DFT (r2SCAN) run on Ba2GaSn6 (Fm-3m) finished: avg. Bader charge (Ba) = 1.20 e, avg. Bader charge (Ga) = 0.06 e, avg. Bader charge (Sn) = -0.41 e